AlBN<sub>2</sub> (Aem2)
functional: r2SCAN+rVV10
calculated band gap: 2.80 eV